Computed values

SrMgBiI (R-3m, no. 166), two-dimensional (2D) nanosheet, 2 layers | HSE06+D3 | computed smallest direct gap 1.974 eV
La3Mn2Sb3O14 (R-3m, no. 166) | BEEF-vdW | computed band gap 0.37 eV